Relaxed structures from a DFT study of Cr on Nb's site at the 1/2⟨111⟩ edge dislocation in Nb (Im-3m)

They can include metastable forms and reference structures, such as a clean host or a free molecule. Learned potentials proposed many of the starting structures, and made any amorphous part.

The defect in the perfect supercell (CrNb215), relaxed in PBEsol with the first 40 atoms held:
216
Lattice="22.6749 0 0 11.3375 20.8283 4.0084 0 0 8.0168" pbc="T T T"
Nb 14.172 0 0
Nb 15.117 0 2.672
Nb 15.117 9.257 2.672
Nb 9.448 13.886 2.672
Nb 12.282 13.886 2.672
Nb 15.117 13.886 2.672
Nb 17.951 13.886 2.672
Nb 14.172 2.314 4.008
Nb 14.172 6.943 4.008
Nb 14.172 11.571 4.008
Nb 22.675 16.2 4.008
Nb 25.509 16.2 4.008
Nb 28.344 16.2 4.008
Nb 13.227 0 5.345
Nb 13.227 9.257 5.345
Nb 10.393 13.886 5.345
Nb 13.227 13.886 5.345
Nb 16.061 13.886 5.345
Nb 18.896 13.886 5.345
Nb 24.565 18.514 5.345
Nb 27.399 18.514 5.345
Nb 12.282 11.571 6.681
Nb 15.117 11.571 6.681
Nb 20.785 16.2 6.681
Nb 23.62 16.2 6.681
Nb 26.454 16.2 6.681
Nb 29.288 16.2 6.681
Nb 14.172 9.257 8.017
Nb 11.338 13.886 8.017
Nb 14.172 13.886 8.017
Nb 17.006 13.886 8.017
Nb 25.509 18.514 8.017
Nb 13.227 11.571 9.353
Nb 16.061 11.571 9.353
Nb 21.73 16.2 9.353
Nb 24.565 16.2 9.353
Nb 27.399 16.2 9.353
Nb 30.233 16.2 9.353
Nb 23.62 18.514 10.689
Nb 26.454 18.514 10.689
Nb 8.493 0.009 0.004
Nb 11.334 0.003 0.001
Nb 4.71 2.334 1.341
Nb 7.543 2.327 1.34
Nb 10.386 2.318 1.342
Nb 13.226 2.315 1.337
Nb 16.065 2.314 1.333
Nb 18.903 2.321 1.328
Nb 21.745 2.323 1.325
Nb 1.916 2.385 1.299
Nb 4.71 6.924 1.34
Nb 7.543 6.932 1.34
Nb 10.386 6.94 1.342
Nb 13.226 6.942 1.337
Nb 3.75 4.63 2.623
Nb 0.952 0.018 2.67
Nb 3.773 0.02 2.67
Nb 6.607 0.008 2.676
Nb 9.443 0.005 2.676
Nb 12.279 0.002 2.674
Nb 17.958 0.004 2.67
Nb 20.795 0.006 2.669
Nb 6.6 4.63 2.682
Nb 9.442 4.629 2.679
Nb 12.279 4.629 2.676
Nb 15.118 4.628 2.67
Nb 17.959 4.629 2.664
Nb 20.804 4.628 2.651
Nb 23.635 4.628 2.659
Nb 23.627 9.239 2.671
Nb 26.447 9.239 2.669
Nb 6.606 9.25 2.675
Nb 9.443 9.253 2.675
Nb 12.279 9.255 2.674
Nb 17.957 9.254 2.67
Nb 20.795 9.252 2.668
Nb 20.786 13.885 2.673
Nb 23.62 13.881 2.674
Nb 26.452 13.882 2.671
Nb 2.835 2.329 4.008
Nb 5.65 2.33 4.021
Nb 8.489 2.321 4.016
Nb 11.333 2.317 4.014
Nb 17.012 2.317 4.003
Nb 19.856 2.32 4
Nb 22.694 2.328 3.997
Nb 5.65 6.93 4.02
Nb 8.488 6.937 4.017
Nb 11.333 6.941 4.013
Nb 17.012 6.941 4.003
Nb 19.856 6.937 4.001
Nb 22.694 6.929 3.996
Nb 25.509 6.929 4.009
Nb 8.499 11.567 4.008
Nb 11.335 11.57 4.009
Nb 17.009 11.57 4.008
Nb 19.845 11.567 4.009
Nb 22.677 11.566 4.01
Nb 25.509 11.562 4.009
Nb 28.34 11.566 4.007
Nb 11.339 16.204 4.01
Nb 14.172 16.206 4.009
Nb 17.005 16.204 4.007
Nb 19.839 16.203 4.009
Nb 31.18 16.203 4.009
Nb 1.897 0.019 5.347
Nb 4.718 0.019 5.347
Nb 7.55 0.006 5.349
Nb 10.387 0.004 5.347
Nb 16.065 0.002 5.343
Nb 18.901 0.004 5.342
Nb 21.738 0.007 5.342
Nb 13.226 4.629 5.346
Nb 16.065 4.628 5.34
Nb 18.903 4.628 5.338
Nb 21.744 4.629 5.335
Nb 24.571 9.238 5.347
Nb 27.392 9.24 5.346
Nb 7.549 9.252 5.347
Nb 10.386 9.254 5.347
Nb 16.066 9.255 5.343
Nb 18.901 9.253 5.341
Nb 21.736 9.25 5.341
Nb 7.558 13.885 5.343
Nb 21.732 13.883 5.347
Nb 24.565 13.882 5.346
Nb 27.398 13.882 5.343
Nb 10.398 18.521 5.347
Nb 13.228 18.525 5.346
Nb 16.059 18.527 5.343
Nb 18.892 18.519 5.343
Nb 21.727 18.518 5.345
Nb 30.236 18.517 5.345
Nb 4.709 4.63 5.358
Nb 7.54 4.629 5.366
Nb 10.386 4.629 5.353
Nb 24.594 4.628 5.394
Nb 6.6 2.324 6.692
Nb 9.441 2.321 6.688
Nb 12.28 2.315 6.683
Nb 15.118 2.315 6.679
Nb 17.959 2.317 6.675
Nb 20.801 2.326 6.676
Nb 23.634 2.333 6.676
Nb 3.752 2.385 6.718
Nb 3.753 6.873 6.718
Nb 6.599 6.934 6.691
Nb 9.441 6.937 6.689
Nb 12.28 6.943 6.683
Nb 15.118 6.942 6.679
Nb 17.959 6.94 6.675
Nb 20.802 6.931 6.677
Nb 23.634 6.924 6.676
Nb 6.609 11.564 6.678
Nb 9.445 11.569 6.681
Nb 17.955 11.568 6.681
Nb 20.789 11.567 6.682
Nb 23.623 11.559 6.682
Nb 26.454 11.561 6.679
Nb 9.449 16.201 6.682
Nb 12.284 16.205 6.683
Nb 15.116 16.205 6.679
Nb 17.949 16.203 6.679
Nb 0.013 0.018 8.018
Nb 2.835 0.019 8.017
Nb 5.656 0.019 8.016
Nb 17.01 0.003 8.015
Nb 19.852 0.009 8.014
Cr 2.834 4.628 8.017
Nb 5.587 4.628 8.028
Nb 8.488 4.629 8.028
Nb 11.335 4.629 8.022
Nb 14.172 4.628 8.017
Nb 17.01 4.628 8.012
Nb 19.857 4.628 8.005
Nb 22.757 4.629 8.006
Nb 5.657 9.239 8.015
Nb 8.493 9.248 8.02
Nb 19.851 9.248 8.013
Nb 22.688 9.239 8.018
Nb 25.51 9.239 8.017
Nb 11.334 9.254 8.019
Nb 17.01 9.254 8.016
Nb 8.502 13.883 8.016
Nb 19.842 13.883 8.017
Nb 22.676 13.882 8.019
Nb 25.509 13.88 8.016
Nb 28.342 13.882 8.015
Nb 11.341 18.519 8.018
Nb 14.173 18.525 8.016
Nb 17.004 18.52 8.016
Nb 19.836 18.519 8.016
Nb 22.672 18.515 8.018
Nb 28.346 18.516 8.017
Nb 31.182 18.519 8.018
Nb 18.903 6.937 9.345
Nb 21.744 6.934 9.342
Nb 24.591 6.872 9.316
Nb 16.064 6.942 9.35
Nb 7.555 11.567 9.351
Nb 10.389 11.568 9.353
Nb 18.899 11.569 9.353
Nb 21.735 11.563 9.355
Nb 24.564 11.56 9.356
Nb 27.396 11.559 9.351
Nb 10.395 16.204 9.355
Nb 13.229 16.204 9.354
Nb 16.061 16.205 9.351
Nb 18.895 16.201 9.353
Nb 29.286 13.882 10.687
Nb 12.286 18.526 10.69
Nb 15.118 18.526 10.687
Nb 17.946 18.523 10.687
Nb 20.782 18.517 10.689
Nb 29.292 18.518 10.689
Nb 32.126 18.518 10.691
